Calculated properties

Within PBEsol on r2SCAN+rVV10 geometries, a freestanding (011)-oriented antipolar Pbca ZrO2 thin film with a thickness of 8 cation layers (indexing cell 10.1 Å × 5.3 Å × 5.1 Å, H2O uptake of 6 per 74 Å² per side) (remark: not checked against measurements) is found to have a formation energy relative to monoclinic P21/c bulk and gas-phase H2O at 0 K of -23.5 meV per cation and a parent-crystal ΔE vs. bulk monoclinic (P21/c) of 41.0 meV per cation.
Within HSE06 on r2SCAN+rVV10 geometries, a substrate-free Hf0.5Zr0.5O2 film with a thickness of 4 cation layers, cut parallel to the (010) plane of the polar Pca21 crystal (polarization along the c axis, alternating Hf/Zr layers, coverage of 2 H2O per 27 Å² on each surface) (remark: not checked against measurements) is found to have a formation energy relative to monoclinic P21/c bulk and gas-phase H2O at 0 K of 53.3 meV per cation and a parent-crystal ΔE vs. bulk monoclinic (P21/c) of 66.5 meV per cation.
Within PBEsol on r2SCAN+rVV10 geometries, a free-standing (101) slab of tetragonal (P42/nmc) HfO2 with 5 cation layers (indexing cell 3.6 Å × 3.6 Å × 5.2 Å, H2O uptake of 5 per 45 Å² per side) (remark: not checked against measurements; it may have no barrier to the lower form; only metastable) is found to have a formation energy relative to monoclinic P21/c bulk and gas-phase H2O at 0 K of -51.0 meV per cation.